First-principles data

## CoSi₂ (cobalt disilicide) (Fm-3m), (111) cleavage with Cr replacing Co atoms at the fracture plane, fluorite-type structure, 2.05 Cr per nm² or 1 per 4 primitive cells of the plane, neutral cell, cut between atomic planes 1.53 Å apart, with Si outermost on both sides
PBEsol on rescaled r2SCAN geometries results
remark: not checked against measurements
change in rigid work of separation per Cr atom relative to the pure crystal: -0.34 eV
peak cohesive stress in unrelaxed cleavage, approximated by the stress at r2SCAN's peak-stress opening: 28.5 GPa
relative shift of the maximum traction from the pure-crystal value, estimated at the opening of maximum traction in r2SCAN: -2.1 %